{"compound": "SiO2/Si(001) structure after nitridation", "system": "Si dangling bond (backed by three O) with added F (charge 0; 5.6 Å into the amorphous SiO2 from the interface; nearest its centre are F at 0.8 Å, Si at 0.8 Å and O at 2.0 Å) in a stack", "method": "PBEsol on HSE06 geometries", "remark": "atoms' shifts narrowly missed their lab check; one small model of the interface", "defect-induced Si 2p core-level binding energy shift (initial-state approximation, mean of 2 atoms at 3.6 Å from the defect centre) [eV]": -0.03, "defect-induced Si 2p BE shift in the initial-state approximation (one atom, 3.7 Å from the defect center) [eV]": -0.11}